With DFT-r2SCAN, we obtain for the K_Hf defect in HfO4Zr (space group P-1) (ordered alloy) a Bader charge on K for defect charge state q = +1 of 0.81 e, a Bader charge on K for defect charge state q = -1 of 0.80 e and a Bader charge on K for defect charge state q = -3 of 0.79 e. Calculations on the K_i defect in wurtzite BeO (space group P63mc) with DFT-r2SCAN (remark: the guest may have taken a host atom's site; this charge state isn't settled; may be far off, from a poor partition) yield a Bader charge on K for defect charge state q = -3 of 0.67 e. Calculations on the K_i defect in cristobalite-like GeSe2 (space group I-42d) with r2SCAN+rVV10 (remark: this charge state isn't settled) yield a Bader charge on K for defect charge state q = -1 of 0.78 e and a Bader charge on K for defect charge state q = -3 of 0.77 e. Calculations on K on Cd's site in Mg3CdTe4 (space group P-43m) (an ordered alloy) with r2SCAN+rVV10 yield a Bader charge on K for defect charge state q = -1 of 0.77 e.